Mg1 O32 Pb7 Ti12 [Cm] by HSE06+D3 -> magnetic moment per atom 0.00 Bohr magnetons per atom
Ag1 B1 O4 Zn2 [Pmn2₁] by HSE06 -> magnetic moment per atom 0.00 Bohr magnetons per atom
Mo5 Pt1 Ta6 [Immm] by r2SCAN -> magnetic moment per atom 0.00 Bohr magnetons per atom
wakefieldite (YVO₄) by r²SCAN+U -> magnetic moment per atom 0.00 Bohr magnetons per atom